Calculated properties

- low-density amorphous structure of InGaZnO4 at 5.24 grams per cubic centimetre, Zn atom (neighbours O at 1.90, 1.95 and 2.06 Å; H at 1.64 Å; nearest metal Zn at 2.82 Å; 1.64 Å from the defect) at an O vacancy holding one H (charge 0; as H on metal; the missing O was bonded to 1 Ga and 2 Zn; nearest metals Ga at 1.8 Å, Zn at 1.9 Å, Zn at 2.1 Å, Zn at 2.8 Å and Zn at 3.8 Å): r²SCAN (remark: a learned potential made the glass; it may ionize in a larger cell; this form is never the stable one in HSE06) s-orbital spin population in the atom's PAW sphere 0.008 electrons, np↑ − np↓ within the atomic PAW sphere 0.011 electrons, on-site d spin population (PAW sphere) 0.008 electrons
- a-GaZnO (Ga:Zn = 5:1), Zn atom (neighbours O at 1.88, 1.89 and 2.03 Å; nearest metal Ga at 3.02 Å; 3.93 Å from the defect) at an O vacancy (charge +1; the missing O was bonded to 3 Ga; nearest metals Ga at 1.6 Å, Ga at 1.7 Å, Ga at 2.6 Å, Ga at 3.3 Å and Ga at 3.4 Å): HSE06 on r²SCAN geometries (remark: a learned potential made the glass; the structure isn't a minimum in HSE06; this form is never the stable one in HSE06) s-orbital spin population in the atom's PAW sphere -0.001 electrons, np↑ − np↓ within the atomic PAW sphere 0.000 electrons, on-site d spin population (PAW sphere) 0.002 electrons
- amorphous Ga2O3 (a-Ga2O3), O atom (neighbours Ga at 1.86 Å (which has 5 O), Ga at 1.89 Å (3 O), Ga at 1.93 Å (5 O); 3.71 Å from the defect) at an O vacancy holding two H (charge +1; as one H on metal and a hydroxyl; the missing O was bonded to 3 Ga; nearest metals Ga at 2.0 Å, Ga at 2.2 Å, Ga at 2.6 Å, Ga at 2.7 Å and Ga at 2.9 Å): HSE06 on r²SCAN geometries (remark: a learned potential made the glass; this form is never the stable one in HSE06) s-orbital spin population in the atom's PAW sphere 0.009 electrons, np↑ − np↓ within the atomic PAW sphere 0.046 electrons
- amorphous phase of In-Ga-Zn-O with 1:4:1 cation stoichiometry, O atom (neighbours Ga at 1.82 Å (which has 4 O), Ga at 1.85 Å (4 O), Zn at 2.05 Å (5 O); 2.32 Å from the defect) at interstitial H (charge 0; as H on metal; nearest metals Zn at 1.7 Å, Ga at 2.1 Å, Ga at 2.6 Å, Ga at 2.7 Å and Ga at 3.1 Å): r²SCAN (remark: a learned potential made the glass; this form is never the stable one in HSE06) s-orbital spin population in the atom's PAW sphere 0.005 electrons, np↑ − np↓ within the atomic PAW sphere 0.081 electrons
- a-GaZnO (Ga:Zn = 1:2), O atom (neighbours Ga at 1.86 Å (which has 5 O), Zn at 1.91 Å (4 O), Zn at 1.94 Å (4 O); 2.46 Å from the defect) at interstitial H (charge 0; as H on metal; nearest metals Zn at 1.8 Å, Zn at 1.8 Å, Zn at 2.0 Å, Zn at 2.6 Å and Ga at 2.8 Å): HSE06 on r²SCAN geometries (remark: a learned potential made the glass; the structure isn't a minimum in HSE06; this form is never the stable one in HSE06) s-orbital spin population in the atom's PAW sphere 0.002 electrons, np↑ − np↓ within the atomic PAW sphere 0.074 electrons
- amorphous phase of In-Ga-Zn-O with 2:3:1 cation stoichiometry, In atom (neighbours O at 2.07, 2.07, 2.16, 2.19 and 2.26 Å; nearest metal Ga at 3.02 Å; 2.3 Å from the defect) at an O vacancy (charge +1; the missing O was bonded to 1 In and 2 Ga; nearest metals Ga at 1.8 Å, In at 2.3 Å, Ga at 2.6 Å, Ga at 3.4 Å and Ga at 3.8 Å): HSE06 on r²SCAN geometries (remark: a learned potential made the glass; this form is never the stable one in HSE06) s-orbital spin population in the atom's PAW sphere 0.014 electrons, np↑ − np↓ within the atomic PAW sphere 0.009 electrons, on-site d spin population (PAW sphere) 0.003 electrons